Simulation summary

With r²SCAN, we obtain for an O vacancy with added H near the interface of amorphous SiO2 on amorphous InGaZnO4 (model 2) (3.4 Å into the amorphous InGaZnO4 from interface 2) (remark: one site in one model; a metastable level in HSE06; the glass itself may hold the carrier; the passivant doesn't stay bonded at the defect; includes a wider rearrangement of the stack; the same calculation in HSE06 missed its lab check) an E(+2/+1) − E_V, with E_V of amorphous InGaZnO4 of 0.98 eV. With r²SCAN, we obtain for an O vacancy decorated with SH near the interface of amorphous Al2O3 on amorphous InGaZnO4 (in the amorphous InGaZnO4, 0.2 Å away from interface 1) (remark: one site in one model; one charge is only metastable; the glass itself may hold the carrier; the passivant doesn't stay bonded at the defect; the same calculation in HSE06 missed its lab check) an E(+3/+2) − E_V, with E_V of amorphous InGaZnO4 of 1.56 eV.